Calculated properties

| Formula | Theory | Remark | Activation barrier from the adsorbed reactant [eV] |
|---|---|---|---|
| reaction cyclo[C(CH3)(NCH3)N(CH3)Si]* → SiN(C(CH3)(NCH3))(CH3)* on Ru(10-11) | optB88-vdW//rev-vdW-DF2 | the same calculation in rev-vdW-DF2 missed its lab check; a pose with a barely broken bond is lower; DFT didn't follow the whole path | 0.56 |